Calculated properties

LiBaAuSbAs (No. 129) by r²SCAN => line resistivity at 8 nm linewidth and 300 K (square cross-section, r2SCAN) 52.7 micro-ohm cm
ScCuSi (No. 189) by r²SCAN => line resistivity at 8 nm linewidth and 300 K (square cross-section, r2SCAN) 36.6 micro-ohm cm
Ti2GaN (P63/mmc) by r²SCAN => line resistivity at 8 nm linewidth and 300 K (square cross-section, r2SCAN) 34.5 micro-ohm cm
L21 LuCu2In by r²SCAN => line resistivity at 8 nm linewidth and 300 K (square cross-section, r2SCAN) 26.1 micro-ohm cm
ThBi2 (P4/nmm) by r²SCAN => line resistivity at 8 nm linewidth and 300 K (square cross-section, r2SCAN) 42.0 micro-ohm cm
Sc2NCl2 (No. 164) by r²SCAN => line resistivity at 8 nm linewidth and 300 K (square cross-section, r2SCAN) 38.0 micro-ohm cm
ZrBe5 (No. 191) by r²SCAN => line resistivity at 8 nm linewidth and 300 K (square cross-section, r2SCAN) 54.4 micro-ohm cm
V2ZnC (R-3m) by r²SCAN => line resistivity at 8 nm linewidth and 300 K (square cross-section, r2SCAN) 53.3 micro-ohm cm
delta-YH2 (No. 225) by r²SCAN => line resistivity at 8 nm linewidth and 300 K (square cross-section, r2SCAN) 26.8 micro-ohm cm
SrRhH3 (Pm-3m) by r²SCAN => line resistivity at 8 nm linewidth and 300 K (square cross-section, r2SCAN) 5.0 micro-ohm cm
Sr2Mg3Ga5 (No. 21) by r²SCAN => line resistivity at 8 nm linewidth and 300 K (square cross-section, r2SCAN) 41.0 micro-ohm cm
Ni2Po2Cl (R-3m) by r²SCAN => line resistivity at 8 nm linewidth and 300 K (square cross-section, r2SCAN) 29.3 micro-ohm cm
NiAs-type CoSb by r²SCAN => line resistivity at 8 nm linewidth and 300 K (square cross-section, r2SCAN) 17.9 micro-ohm cm
CaNi2Si2 (No. 139) by r²SCAN => line resistivity at 8 nm linewidth and 300 K (square cross-section, r2SCAN) 22.0 micro-ohm cm
LiCd2Bi (P4/mmm) by r²SCAN => line resistivity at 8 nm linewidth and 300 K (square cross-section, r2SCAN) 21.5 micro-ohm cm
NbMoGe4 (No. 123) by r²SCAN => line resistivity at 8 nm linewidth and 300 K (square cross-section, r2SCAN) 36.8 micro-ohm cm
TiNbAl (No. 194) by r²SCAN => line resistivity at 8 nm linewidth and 300 K (square cross-section, r2SCAN) 35.0 micro-ohm cm
Lu2RhIr (No. 225) by r²SCAN => line resistivity at 8 nm linewidth and 300 K (square cross-section, r2SCAN) 22.6 micro-ohm cm
CaAg5P (No. 139) by r²SCAN => line resistivity at 8 nm linewidth and 300 K (square cross-section, r2SCAN) 38.2 micro-ohm cm
ThSiH (No. 63) by r²SCAN => line resistivity at 8 nm linewidth and 300 K (square cross-section, r2SCAN) 18.3 micro-ohm cm
SrNiN (No. 131) by r²SCAN => line resistivity at 8 nm linewidth and 300 K (square cross-section, r2SCAN) 6.2 micro-ohm cm
Zr5Pb3Te (No. 193) by r²SCAN => line resistivity at 8 nm linewidth and 300 K (square cross-section, r2SCAN) 75.4 micro-ohm cm
La2MgSi2Te2 (R-3m) by r²SCAN => line resistivity at 8 nm linewidth and 300 K (square cross-section, r2SCAN) 48.0 micro-ohm cm
half-Heusler MgCuBi (F-43m) by r²SCAN => line resistivity at 8 nm linewidth and 300 K (square cross-section, r2SCAN) 47.2 micro-ohm cm